First-principles data

Task: estimate the PBEsol result for the (010) face of ordered Zr₀.₅Ti₀.₅Si₂ in Pmmn (t_film = 3.6 Å) (remark: doubtful: it includes the strain energy of another functional's geometry).
Answer: specific surface energy 1.85 J/m²

Q: What does PBEsol give for the (100) face of Ru₃RhCo₂Al₆ in P2/m (t_film = 12.4 Å)?
A: The specific surface energy is 2.56 J/m².